First-principles data

| Compound | Space group | System | Functional | Result |
|---|---|---|---|---|
| Hf2Ge | I4/mcm | +1.5% shear, axes [001] and [110] | r2SCAN meta-GGA | avg. NN distance rNN 2.756 Å; shortest Hf nearest-neighbour distance 2.810 Å; longest center-to-vertex distance in the Hf coordination polyhedron 3.534 Å |
| Mn2GaSi | P4/mmm | on the lattice of Mn2AlSi | DFT (PBEsol) | avg. NN distance rNN 2.437 Å; average distance from the Ga site to its 14 nearest neighbors 2.663 Å |
| ZnHg4SSeTe3 | Cm | at the lattice parameters of CdHg4SSeTe3 | r2SCAN meta-GGA | avg. NN distance rNN 2.677 Å; average distance from the Zn site to its 4 nearest neighbors 2.573 Å |
| Pd5AgS | P4/mmm | on the lattice of Pd5AgSe | r2SCAN meta-GGA | avg. NN distance rNN 2.576 Å; average distance from the S site to its 8 nearest neighbors 2.474 Å |
| SrMg2As2 | P-3m1 | uniaxial strain ∥ [0001]: +4.5%, transverse dimensions constant | DFT (PBEsol) | avg. NN distance rNN 2.790 Å; shortest As nearest-neighbour distance 2.676 Å; longest center-to-vertex distance in the As coordination polyhedron 2.794 Å |
| Ag2Au | I4/mmm | +3% biaxial strain in the (001) plane, other dimensions held | r2SCAN meta-GGA | avg. NN distance rNN 2.949 Å; shortest Au nearest-neighbour distance 2.949 Å; longest center-to-vertex distance in the Au coordination polyhedron 2.987 Å |
| TiNiSi | P4/nmm | at the lattice parameters of ZrNiSi | r2SCAN meta-GGA | avg. NN distance rNN 2.519 Å; average distance from the Ti site to its 9 nearest neighbors 2.768 Å |
| Fe2P-type Pd2Ge | - | ε_biax = -3% in the (0001) plane, all other strains zero | r2SCAN meta-GGA | avg. NN distance rNN 2.470 Å; shortest Pd nearest-neighbour distance 2.414 Å; longest center-to-vertex distance in the Pd coordination polyhedron 2.864 Å |